Calculated properties

MnCr2SiSe6 [R3], +1% biaxial strain in the (0001) plane
functional: LDA
electronic density of states near the Fermi level (within about 0.2 eV): 0.319 states/eV per atom
electron spin polarization in an energy window around EF: 29.74 %
highest spin magnetic moment among all atomic sites: 4.216 μ_B

Hg3Zn4S3Te4 [R3m]
functional: Stillinger-Weber (force field)
bulk modulus B0: 70 GPa

SrAl2ZrO6 [R32]
functional: LDA
ΔHf: -3.47 eV/atom

Cs2PbSi [Cmcm]
functional: HSE06
electronic density of states near the Fermi level (within about 0.2 eV): 0.494 states/eV per atom

In3Ga2Sb4As [I-4m2]
functional: PET-OMat-S (machine-learned potential)
elastic stiffness c44: 28.94 GPa
Voigt-Reuss-Hill Poisson ratio ν_VRH: 0.274
hardness (Vickers, empirical estimate): 3.273 GPa
longitudinal wave velocity of the polycrystalline aggregate: 3.611 km s⁻¹
vt (polycrystal): 2.014 km s⁻¹
Debye temperature from elastic constants: 209.2 K

half-Heusler MgCuSb [F-43m], +1.5% biaxial strain in the (001) plane
functional: PET-OMat-S (machine-learned potential)
E_strained − E_unstrained: 3.064 meV atom⁻¹
avg. in-plane stress (+ = tension): 1.519 GPa

InAl4AsSb4 [Imm2], at the lattice parameters of GaAl4AsSb4
functional: HSE06
computed direct band gap: 1.862 eV

Ti6Co5Ir [Immm], -1% axial strain in the [010] direction
functional: PBEsol
atomic volume: 13.1 Å³ per atom

BaNi2Ge [P63/mmc]
functional: LDA
atomic volume: 19.3 Å³ per atom

FeCoSi [P63/mmc]
functional: rev-vdW-DF2
atomic volume: 10.9 Å³ per atom

TaAl3 [Fm-3m]
functional: r2SCAN
mass density: 6.756 g/cm³
mean nearest-neighbor separation: 2.755 angstrom
cell length a: 6.362 angstrom
⟨dNN⟩ (Al site, 8-fold coordination): 2.755 angstrom
measured: TaAl3 (I4/mmm): density 7.02 g/cm³ (298 K)

B2NP [Pmma]
functional: r²SCAN+D3(BJ)
atomic volume: 12.3 Å³ per atom

Si2H4O2SSe [Pc], at 3 GPa
functional: GLLB-SC
harmonic mean of the directional hole effective masses: 2.356 m_e

Cu2Se3 [Cmcm]
functional: r²SCAN+rVV10
atomic volume: 21.3 Å³ per atom

hexagonal Ga2S3
functional: PBEsol
harmonic mean of the directional hole effective masses: 0.761 m_e

HfZr4N5 [I4/mmm]
functional: r2SCAN
cell length a: 3.232 angstrom
lattice parameter c: 22.88 angstrom
mass density: 8.524 g/cm³
mean nearest-neighbor separation: 2.271 angstrom
shortest Zr–neighbor distance in the first coordination shell: 2.286 angstrom
longest Zr–neighbour distance in the first coordination sphere: 2.318 angstrom